When Rb2PtAs (Cmcm) is calculated with r2SCAN+rVV10, the volume per atom is 29.3 Å³/atom.

When Rb3CrF7 (P4/mbm) is calculated with r2SCAN+U, the formation energy per atom is -2.96 eV atom⁻¹.

We ran r2SCAN+U on Ni2Fe3V(PO4)6 (R3) and found that its fully spin-polarised energy range at the top of the valence band is 0.00 eV and its E_CBM(opposite spin) − E_CBM is 0.01 eV.

We ran DFT (r2SCAN) on V2FePtN (P4/mmm) and found that its plasma energy ħω_p is 4.56 eV, its Fermi-surface rms average of v_F is 3.57 ×10⁵ m/s, its ρ·λ is 9.70 ×10⁻¹⁶ Ω m², its minimum unscreened plasma frequency is 4.46 eV, its ħω_p (max) is 4.61 eV and its figure of merit ρλ along the optimal transport axis is 9.53 ×10⁻¹⁶ Ω m².